* Er2Ba2O5 [C2/m], +2.25% (010) biaxial strain, out-of-plane dimension fixed: DFT (PBEsol) maximum spin magnetic moment on a single atom 2.851 μ_B, total energy per atom referenced to zero strain 12.01 meV/atom, average in-plane stress (tensile positive) 4.447 GPa